Simulation summary

non-crystalline In–Ga–Zn oxide with [In]:[Ga]:[Zn] = 5:1:6, O atom (bonded to 1 In and 3 Zn at 1.89 to 2.16 Å), defect-free, melt-quenched sample 7; HSE06 on r²SCAN geometries (remark: such values missed their lab check; a learned potential made the glass); ¹⁷O quadrupole coupling C_Q (eQV_zz/h): -2.79 MHz
ZrC (space group Fm$\bar{3}$m), chromium diffusion via vacancies, on the Zr sublattice, in a pair with one Zr vacancy; RPBE on r²SCAN geometries (remark: not checked against measurements; a lower path may be missing; activation energies built on it missed their lab check); migration energy for three-dimensional diffusion: 4.93 eV; highest saddle-point energy for solute jumps, relative to the most stable solute–vacancy pair: 4.77 eV
4H-SiC (P63mc) with Mg on 6.25% of the C sites (3.0×10²¹ cm⁻³), periodic array of neutral dopants, site beside 4 Si (quasi-cubic), at the undoped r2SCAN lattice, site symmetry 1, no spin-orbit coupling; TASK on r²SCAN geometries (remark: not checked against measurements; the structure may be peculiar to so small a cell; another form is close in energy, and other methods may prefer it; the conduction band edge is ill-defined); ΔE of the fourth-lowest split CBM level relative to the undoped CBM: 0.231 eV; CB-edge spectral weight in the fourth-lowest split level: 10 %; shift on doping of the fifth-lowest level into which the conduction band edge splits: 0.347 eV; spectral weight of the fifth-lowest level into which the conduction band edge splits: 13 %; shift on doping of the sixth-lowest level into which the conduction band edge splits: 0.619 eV; spectral weight of the sixth-lowest level into which the conduction band edge splits: 8.0 %
the reactant complex of the gas-phase protolysis Cu(iPr-amd) + CH3CH(CH3)OH → Cu(CH3CH(CH3)O) + HiPr-amd, singlet; HiPr-amd: N,N'-diisopropylacetamidine, iPr-amd: N,N'-diisopropylacetamidinate; r²SCAN-D4//ωB97X-D3(BJ) (remark: not checked against measurements); enthalpy relative to the separated reactants at 298 K: -109.3 kJ mol⁻¹
reaction Ru(EtCp)2* → Ru(cyclo[C(CHCH3)CHCHCHCH])(EtCp)* + H* on Al-terminated RuAl(100) precovered with 22.3 Ru per nm², simulation cell of 1.61 nm² in the surface plane; optB88-vdW//rev-vdW-DF2 (remark: the same calculation in rev-vdW-DF2 missed its lab check on clean surfaces' barriers; the search may have missed a lower arrangement of the layer; it binds differently on the clean surface); transition-state destabilisation relative to the clean surface, both energies referenced to the gas (positive = less stable): -5.39 eV
amorphous oxide of In and Ga in the atomic ratio 2:1, In atom (bonded to 7 O; to 6 O without the defect; 2.78 Å from the defect) at interstitial H (charge -1; as a hydroxyl; nearest metals In at 2.6 Å, In at 2.8 Å, In at 2.8 Å, In at 2.8 Å and Ga at 2.8 Å); HSE06 on r²SCAN geometries (remark: such values missed their lab check, which had only other elements; a learned potential made the glass; metals trap two of the electrons, and in HSE06 such forms are almost never as stable as charge +1; includes a lasting rearrangement of the glass); C_Q (e²qQ/h) of ¹¹⁵In: 271 MHz
clean Si(111)-(2×2) adatom–rest-atom surface, C atom (bonded to H and 2 C, and to Si of the surface; one of 2 alike) of intact adsorbed aniline, adsorbed at a surface density of 0.65 × 10¹⁴ per cm²; r²SCAN ΔSCF on r²SCAN+rVV10 geometries (remark: not checked against measurements; the real surface's full reconstruction is left out); C 1s core-level shift (CLS) vs. C bonded to H and 2 C in gas-phase aniline, averaged over 2 such atoms: -0.85 eV; initial-state part of the C 1s shift (relative to C bonded to H and 2 C in gaseous aniline, a mean over 2 such atoms): 1.23 eV; final-state (screening) part of the C 1s shift (relative to C bonded to H and 2 C in gaseous aniline, a mean over 2 such atoms): -2.08 eV
the reaction CH3CH* → CH3C* + H* on Al/Cu-terminated θ-CuAl2(101); r²SCAN+rVV10//rev-vdW-DF2 (remark: the same calculation in rev-vdW-DF2 missed its lab check); activation energy from the adsorbed reactant: 1.09 eV
hydroxylated ($\bar{1}$11) surface of monoclinic HfO$_{2}$ with 2.3 terminal and 2.3 bridging OH groups per nm², C atom (in C4FeO4; bonded to O and Fe; one of 4 alike) of the adsorbed product of the step Fe(CO)5 → Fe(CO)4* + CO, adsorbed at a surface density of 0.76 × 10¹⁴ per cm²; r²SCAN+rVV10 (remark: the product may have lower forms); interatomic distance between bonded C and O atoms: 1.17 Å; interatomic distance between bonded C and Fe atoms: 1.76 Å; height relative to the topmost heavy atom of the surface before adsorption: 1.1 Å
B_Si near the interface of SiO$_{2}$ with the polar (0001) and (000-1) faces of 4H-SiC, 1.5 Å into the amorphous SiO2 from interface 2, the C face, (000-1), of 4H-SiC against SiO2, at a site bonded to 1 C + 3 O; HISS (remark: one site in one model; the same calculation in HSE06 missed its lab check); E$_{t}$ − E$_{v}$ (+1/0), 4H-SiC: 0.44 eV; E$_{t}$ − E$_{v}$ (0/-1), 4H-SiC: 1.54 eV
2×2 Al adatom structure of clean AlN(000$\bar{1}$), reaction Zn(C2H5)2(g) → ZnC2H5* + C2H5* (dissociative adsorption; ZnC2H5 goes to the N rest atom and C2H5 to the Al adatom) at an adatom and the nearest rest atom (bare Al and bare N), 1.00 nm² slab cell; rev-vdW-DF2//r²SCAN+rVV10 (remark: not checked against measurements); precursor-state adsorption energy before reaction (negative = bound): -1.96 eV; product energy referenced to the separated reactants: -3.18 eV
ordered Hf$_{0.5}$Zr$_{0.5}$O$_{2}$ (space group Pc), complex of a fluorine-for-oxygen substitution and a scandium-for-hafnium substitution, polar orthorhombic phase, Hf and Zr in alternate (001) planes, charge -1, spin 1/2, on the O site with 2 Hf and 1 Zr at a mean 2.11 Å, about C1 symmetry, nucleus: Zr with 7 O at 2.06 to 2.26 Å, 3.52 Å from the atom with the most spin; HSE06 (remark: hardly checked against measurements for such a metal; much of the isotropic part may be the PAW potential's error; the isotropic part is numerically unsure by about 3 MHz; the orbital term is left out, and may be large; the isotropic part lacks core polarization); zirconium-91 principal hyperfine coupling (smallest in magnitude): -11.8 MHz; A(⁹¹Zr) principal value (middle in magnitude): -14.6 MHz; largest-magnitude principal value of the ⁹¹Zr hyperfine tensor: -15.6 MHz